Simulation summary

Crystal	Case	Method	Remark	Result
amorphous phase of In-Ga-Zn-O with 1:3:2 cation stoichiometry	O atom (bonded to 2 Ga and 1 Zn; 4.00 Å from the defect) at interstitial H (charge +1; as a hydroxyl; nearest metals Ga at 2.3 Å, Ga at 2.4 Å, Zn at 2.5 Å, Zn at 2.9 Å and Ga at 3.1 Å)	DFT-r2SCAN	such values missed their lab check; a learned potential made the glass; includes a lasting rearrangement of the glass	quadrupole coupling C_Q of ¹⁷O 5.50 MHz; field-gradient asymmetry η 0.26
amorphous Ga-Zn-O with Ga:Zn = 5:1	O atom (bonded to 3 Ga; to 4 Ga without the defect; 3.05 Å from the defect) at an O vacancy (charge +2; the missing O was bonded to 3 Ga; nearest metals Ga at 1.6 Å, Ga at 2.2 Å, Ga at 2.6 Å, Ga at 3.3 Å and Ga at 3.4 Å)	LAK on r2SCAN geometries	such values missed their lab check; a learned potential made the glass; includes a lasting rearrangement of the glass; the sign means little, as η is near 1	quadrupole coupling C_Q of ¹⁷O -4.14 MHz
amorphous In-Ga oxide (In:Ga = 1:2)	O atom (bonded to 2 In and 1 Ga; 2.54 Å from the defect) at an O vacancy (charge +2; the missing O was bonded to 1 In and 2 Ga; nearest metals In at 2.4 Å, Ga at 2.5 Å, Ga at 2.6 Å, Ga at 2.8 Å and Ga at 3.2 Å)	HSE06 on r2SCAN geometries	such values missed their lab check; a learned potential made the glass; includes a lasting rearrangement of the glass	quadrupole coupling C_Q of ¹⁷O 4.48 MHz
amorphous In-Ga-O with In:Ga = 2:1	O atom (bonded to 4 In at 2.06 to 2.42 Å), pristine, quenched model 8	HSE06 on r2SCAN geometries	such values missed their lab check; a learned potential made the glass; the sign means little, as η is near 1	quadrupole coupling C_Q of ¹⁷O 2.36 MHz
amorphous In-Ga-Zn oxide (In:Ga:Zn = 2:3:1)	O atom (bonded to 2 Ga and 1 Zn; 3.54 Å from the defect) at interstitial H (charge +1; as a hydroxyl; nearest metals Ga at 2.5 Å, In at 2.6 Å, In at 2.8 Å, In at 2.8 Å and In at 3.1 Å)	LAK on r2SCAN geometries	such values missed their lab check; a learned potential made the glass	quadrupole coupling C_Q of ¹⁷O -4.09 MHz
amorphous In-Zn-O with In:Zn = 5:1	O atom (bonded to 4 In; 2.85 Å from the defect) at interstitial H (charge +1; as a hydroxyl; nearest metals In at 2.6 Å, In at 2.6 Å, In at 2.6 Å, In at 2.8 Å and Zn at 2.8 Å)	HSE06 on r2SCAN geometries	such values missed their lab check; a learned potential made the glass; includes a lasting rearrangement of the glass	quadrupole coupling C_Q of ¹⁷O -2.64 MHz
amorphous phase of In-Ga-Zn-O with 1:1:2 cation stoichiometry	O atom (bonded to 1 In, 1 Ga and 1 Zn; 2.61 Å from the defect) at an O vacancy (charge +2; the missing O was bonded to 2 In and 2 Zn; nearest metals Zn at 1.8 Å, In at 2.3 Å, In at 2.3 Å, Zn at 2.8 Å and Ga at 3.3 Å)	LAK on r2SCAN geometries	such values missed their lab check; a learned potential made the glass	quadrupole coupling C_Q of ¹⁷O 4.09 MHz
amorphous In-Zn-O with In:Zn = 1:2	O atom (bonded to 2 In and 3 Zn; 3.58 Å from the defect) at interstitial H (charge +1; as a hydroxyl; nearest metals Zn at 2.5 Å, Zn at 2.5 Å, Zn at 2.7 Å, Zn at 2.7 Å and In at 2.8 Å)	LAK on r2SCAN geometries	such values missed their lab check; a learned potential made the glass	quadrupole coupling C_Q of ¹⁷O 2.88 MHz
amorphous phase of In-Ga-Zn-O with 3:2:1 cation stoichiometry	O atom (bonded to 1 In, 1 Ga and 2 Zn; 3.49 Å from the defect) at an O vacancy (charge +2; the missing O was bonded to 1 In, 2 Ga and 1 Zn; nearest metals Zn at 2.4 Å, Ga at 2.5 Å, In at 2.8 Å, Ga at 2.9 Å and Ga at 3.5 Å)	LAK on r2SCAN geometries	such values missed their lab check; a learned potential made the glass	quadrupole coupling C_Q of ¹⁷O -1.77 MHz
amorphous Ga-Zn-O with Ga:Zn = 2:1	O atom (bonded to 2 Ga and 1 Zn; 3.68 Å from the defect) at an O vacancy (charge +2; the missing O was bonded to 3 Ga; nearest metals Ga at 2.1 Å, Ga at 2.1 Å, Ga at 2.6 Å, Ga at 2.8 Å and Zn at 2.9 Å)	LAK on r2SCAN geometries	such values missed their lab check; a learned potential made the glass	quadrupole coupling C_Q of ¹⁷O -3.34 MHz
amorphous In-Ga oxide (In:Ga = 1:5)	O atom (bonded to 1 In and 2 Ga at 1.82 to 2.21 Å) (the 3rd highest in coupling of 3 such), defect-free, quenched sample 6	DFT-r2SCAN	such values missed their lab check; a learned potential made the glass	quadrupole coupling C_Q of ¹⁷O 4.28 MHz; field-gradient asymmetry η 0.85
amorphous Ga-Zn-O with Ga:Zn = 1:1	O atom (bonded to 2 Ga and 2 Zn at 1.88 to 2.12 Å), pristine, quenched model 6	DFT-r2SCAN	such values missed their lab check; a learned potential made the glass	quadrupole coupling C_Q of ¹⁷O 2.97 MHz; field-gradient asymmetry η 0.50
amorphous Ga-Zn-O with Ga:Zn = 1:5	O atom (bonded to 4 Zn; 3.91 Å from the defect) at interstitial H (charge +1; as a hydroxyl; nearest metals Zn at 2.5 Å, Zn at 2.5 Å, Ga at 2.7 Å, Zn at 2.9 Å and Zn at 3.3 Å)	HSE06 on r2SCAN geometries	such values missed their lab check; a learned potential made the glass	quadrupole coupling C_Q of ¹⁷O 2.43 MHz
amorphous phase of In-Ga-Zn-O with 1:4:1 cation stoichiometry	O atom (bonded to 1 In, 1 Ga and 2 Zn; 3.13 Å from the defect) at an O vacancy (charge +2; the missing O was bonded to 1 In, 1 Ga and 1 Zn; nearest metals Ga at 2.0 Å, Zn at 2.3 Å, In at 2.8 Å, Ga at 3.1 Å and Zn at 3.1 Å)	DFT-r2SCAN	such values missed their lab check; a learned potential made the glass; includes a lasting rearrangement of the glass	quadrupole coupling C_Q of ¹⁷O 0.87 MHz; field-gradient asymmetry η 0.33
amorphous In-Ga-Zn oxide (In:Ga:Zn = 10:1:1)	O atom (bonded to 1 In, 1 Ga and 1 Zn; 2.99 Å from the defect) at interstitial H (charge -1; as H on metal; nearest metals In at 1.7 Å, Zn at 2.2 Å, Ga at 3.0 Å, In at 3.1 Å and In at 3.5 Å)	LAK on r2SCAN geometries	such values missed their lab check; a learned potential made the glass; usually not the lowest form at this charge; includes a lasting rearrangement of the glass; the sign means little, as η is near 1	quadrupole coupling C_Q of ¹⁷O 4.29 MHz
amorphous phase of In-Ga-Zn-O with 1:1:4 cation stoichiometry	O atom (bonded to 1 In and 3 Zn; 2.91 Å from the defect) at an O vacancy with one H 4.2 Å away (charge -1; as H on metal; the missing O was bonded to 4 Zn; the metals nearest to the vacant site are Zn at 1.5 Å, Zn at 1.7 Å, In at 2.1 Å, Zn at 2.7 Å and Zn at 3.3 Å)	LAK on r2SCAN geometries	such values missed their lab check; a learned potential made the glass; it may ionize in a larger cell; metals trap two of the electrons, and in HSE06 such forms are almost never as stable as charge +1; the sign means little, as η is near 1	quadrupole coupling C_Q of ¹⁷O -2.70 MHz
amorphous In-Ga-O with In:Ga = 1:1	O atom (bonded to 2 In and 1 Ga; to 3 In and 1 Ga without the defect; 2.94 Å from the defect) at interstitial H (charge -1; as a hydroxyl; nearest metals Ga at 2.3 Å, Ga at 2.6 Å, In at 2.6 Å, Ga at 2.7 Å and In at 2.7 Å)	HSE06 on r2SCAN geometries	such values missed their lab check; a learned potential made the glass; metals trap two of the electrons, and in HSE06 such forms are almost never as stable as charge +1; includes a lasting rearrangement of the glass	quadrupole coupling C_Q of ¹⁷O 4.15 MHz
amorphous In-Ga-Zn oxide (In:Ga:Zn = 3:1:1)	O atom (bonded to 4 In; 3.67 Å from the defect) at interstitial H (charge +1; as a hydroxyl; nearest metals Ga at 2.4 Å, In at 2.6 Å, Ga at 2.6 Å, In at 2.9 Å and In at 2.9 Å)	HSE06 on r2SCAN geometries	such values missed their lab check; a learned potential made the glass	quadrupole coupling C_Q of ¹⁷O 2.23 MHz
amorphous In-Ga oxide (In:Ga = 3:1)	O atom (bonded to 2 In and 1 Ga; 3.26 Å from the defect) at interstitial H (charge +1; as a hydroxyl; nearest metals In at 2.6 Å, In at 2.6 Å, In at 2.6 Å, In at 2.8 Å and In at 3.2 Å)	HSE06 on r2SCAN geometries	such values missed their lab check; a learned potential made the glass; includes a lasting rearrangement of the glass	quadrupole coupling C_Q of ¹⁷O 5.87 MHz
low-density a-InGaZnO$_{4}$ model with ρ = 5.53 g·cm⁻³	O atom (bonded to 1 In and 3 Zn; 2.95 Å from the defect) at an O vacancy with one H 2.6 Å away (charge -1; as H on metal; the missing O was bonded to 2 In and 1 Zn; the metals nearest to the vacant site are In at 1.5 Å, In at 1.9 Å, Zn at 3.3 Å, Zn at 3.4 Å and Zn at 3.5 Å)	DFT-r2SCAN	such values missed their lab check; a learned potential made the glass; the structure isn't a minimum in HSE06; metals trap two of the electrons, and in HSE06 such forms are almost never as stable as charge +1	quadrupole coupling C_Q of ¹⁷O 2.34 MHz; field-gradient asymmetry η 0.53
amorphous phase of In-Ga-Zn-O with 5:1:6 cation stoichiometry	O atom (bonded to 2 In and 1 Ga; 3.46 Å from the defect) at an O vacancy holding two H (charge 0; as one H on metal and a hydroxyl; the missing O was bonded to 2 In and 1 Ga; nearest metals Ga at 1.9 Å, In at 2.3 Å, In at 2.5 Å, Zn at 3.2 Å and Zn at 3.8 Å)	DFT-r2SCAN	such values missed their lab check; a learned potential made the glass; it may ionize in a larger cell	quadrupole coupling C_Q of ¹⁷O 5.74 MHz; field-gradient asymmetry η 0.07
amorphous In-Zn-O with In:Zn = 2:1	O atom (bonded to 3 In and 1 Zn; 2.91 Å from the defect) at interstitial H (charge -1; as H on metal; nearest metals In at 1.9 Å, In at 2.0 Å, Zn at 2.9 Å, In at 3.1 Å and In at 3.1 Å)	LAK on r2SCAN geometries	such values missed their lab check; a learned potential made the glass; usually not the lowest form at this charge	quadrupole coupling C_Q of ¹⁷O -2.16 MHz
amorphous phase of In-Ga-Zn-O with 1:3:6 cation stoichiometry	O atom (bonded to 1 Ga and 2 Zn at 1.81 to 1.95 Å), pristine, quenched model 6	HSE06 on r2SCAN geometries	such values missed their lab check; a learned potential made the glass	quadrupole coupling C_Q of ¹⁷O 5.08 MHz
amorphous Ga-Zn oxide (Ga:Zn = 1:2)	O atom (bonded to 1 Ga and 3 Zn; 3.12 Å from the defect) at an O vacancy holding two H (charge 0; as two H on metals; the missing O was bonded to 1 Ga and 3 Zn; nearest metals Ga at 1.8 Å, Zn at 2.1 Å, Zn at 2.2 Å, Zn at 3.1 Å and Zn at 3.2 Å)	LAK on r2SCAN geometries	such values missed their lab check; a learned potential made the glass; includes a lasting rearrangement of the glass; the sign means little, as η is near 1	quadrupole coupling C_Q of ¹⁷O 1.77 MHz